{"formula": "C interstitial near the polar-face interfaces of SiO₂ on 4H-SiC, model 3", "case": "3.6 Å into the 4H-SiC from interface 2, the C face, (000-1), of 4H-SiC against SiO2, bonded to 1 C + 3 Si at charge +2, bonded to 1 C + 3 Si at charge -2", "xc": "HISS", "remark": "one site in one model; shallow levels aren't counted; includes a wider rearrangement of the stack; its depth differs with its charge", "favored charge state with the Fermi energy at the 4H-SiC VBM [e]": 2, "lowest-formation-energy charge state at the 4H-SiC conduction band minimum [e]": -2}
{"formula": "a Si vacancy near the interface of Al2O3 on 4H-SiC(0001)", "case": "1.4 Å into the 4H-SiC from interface 2, the C face, (000-1), of 4H-SiC against Al2O3, at a site bonded to 4 C", "xc": "TASK", "remark": "one site in one model; shallow levels aren't counted; the defect moves or rebonds away from this site; includes a wider rearrangement of the stack", "favored charge state with the Fermi energy at the 4H-SiC VBM [e]": 2, "lowest-formation-energy charge state at the 4H-SiC conduction band minimum [e]": 0.00}